Computed values

crystal & system & theory & remark & Zn 2p3/2 BE (vs. E_vac of the adsorbate-free surface, one-point calibration to experiment) [eV] \\
\hline
hydroxylated wurtzite ZnO(0001), with 5.6 bridging OH per nm² & surface Zn atom (bonded to 3 O, and to F of the adsorbate; 1.5 Å below the adsorbate-free surface's top heavy atom) beside intact adsorbed BF3, coverage 0.92 per nm² & r²SCAN ΔSCF on r²SCAN+rVV10 geometries & its lab check passed, but had no case like this; the slab has an unscreened polarization field; the slab's own field lowers the top's lines by roughly 0.2 eV against the substrate's; its calibration, in a metal, may not carry over; a bond of the surface opens & 1024.45 \\